Simulation summary

Q: What does HSE give for Cs2AuAs [Cmcm]?
A: The modulus of rigidity (Hill average) is 4.89 GPa, the Young's modulus (Voigt–Reuss–Hill average) is 13.41 GPa, the polycrystalline Poisson's ratio ν (Hill average) is 0.371, the longitudinal wave velocity of the polycrystalline aggregate is 2.009 km/s, the transverse acoustic velocity v_T in polycrystalline form is 0.909 km/s and the Debye temperature (elastic) is 91.01 K.

Q: What does HSEsol give for PbBrI(100) surface [Pnma, #62] (8.7 Å thick film)?
A: The electron affinity (EA) is 3.1 eV.

Task: estimate the DFT-LDA result for RuCoNi(110) surface [I4mm, #107] (10.8 Å thick film).
Answer: D(E) averaged from about 0.2 eV below to about 0.2 eV above E_F 1.730 states/eV per atom, spin polarisation in the vicinity of the Fermi level -13.58 % and largest local spin magnetic moment μ_spin 1.566 μB

Task: estimate the SCAN+rVV10 result for YCo2Si2 [I4/mmm, #139].
Answer: D(E) averaged from about 0.2 eV below to about 0.2 eV above E_F 0.422 states/eV per atom